DFT results

When orthorhombic Cu3PSe4(010) with a cubic Ag(111) overlayer is calculated with r2SCAN+rVV10 (remark: this method failed a lab check: work of separation), the work of separation is 0.932 J/m². We ran r2SCAN+rVV10 with HSE06 band edges on a tetragonal BaWO4(001)/cubic Mg3P2(100) junction and found that its valence offset (film less substrate) is -3.89 eV and its conduction offset (film less substrate) is 0.0998 eV. When Sc5O2 in #12 is calculated with DFT-r2SCAN, the net moment is 0.00 μB per atom. We ran r2SCAN+rVV10 with HSE06 band edges on a cubic RbH(110)/orthorhombic CaTiO3(100) junction and found that its valence offset (film less substrate) is 0.957 eV and its conduction offset (film less substrate) is 0.933 eV. When a cubic BaTe(100)/hexagonal CdS(11-20) junction is calculated with r2SCAN+rVV10 with HSE06 band edges, the valence offset (film less substrate) is 0.403 eV and the conduction offset (film less substrate) is 0.256 eV. When an AgNb electrode on amorphous HfO2 is calculated with DFT-r2SCAN (remark: a learned potential made the glass; this method failed a lab check: effective work function on HfO₂), the effective work function is 3.86 eV. When Zr6N5 in #12 is calculated with DFT-r2SCAN, the volume is 13.2 Å³ per atom. We ran r2SCAN+rVV10 on Fm-3m Al(111) on Pmn21 Ag3PS4(010) and found that its shortest distance across is 2.46 Å and its interface dipole is -0.686 eV. When the interface between amorphous Lu0.9La0.1O1.5 and GaN is calculated with r2SCAN with hybrid band edges (remark: a learned potential made the glass), the hole barrier is 0.970 eV. We ran G0W0@HSE06 on Cd4TeS3 in #160 (start: HSE06) and found that its least direct gap by G0W0 from HSE06 is 1.16 eV and its excess of the least direct gap over the band gap by G0W0 from HSE06 is 0.00 eV. We ran r2SCAN+rVV10 on tetragonal LiOH(001) with a cubic CaS(100) overlayer and found that its work of separation is 0.396 J/m², its shortest distance across is 2.10 Å and its interface dipole is 1.51 eV. We ran r2SCAN+rVV10 on a ZrSe2/PtSe2 heterobilayer and found that its binding energy is 14.8 meV/Å², its spacing is 3.40 Å and its interface dipole is 0.0684 eV. We ran r2SCAN+rVV10 with HSE06 band edges on P63/mmc Re(10-10) on R-3m Sr2NBr(10-14) (remark: this method failed a lab check: a barrier's change between two metals on one substrate) and found that its electron barrier is 0.831 eV and its hole barrier is 2.05 eV. When cubic Ge(100) with an orthorhombic LiC(101) overlayer, lattice match 3 is calculated with r2SCAN+rVV10, the shortest distance across is 1.95 Å and the interface dipole is -1.81 eV. When Ag3Al in Pm-3m (partner: Al(001), face: (1 0 0)) is calculated with r2SCAN+rVV10, the work of adhesion to Al(001) by r2SCAN+rVV10 is 2.53 J/m² and the wetting ratio with Al(001) by r2SCAN+rVV10 is 1.03. When BaSc2Te4 in Pnma is calculated with DFT-r2SCAN, the density is 5.40 g/cm³, the energy above competing phases is -23 meV/atom and the cohesive energy is 4.40 eV/atom.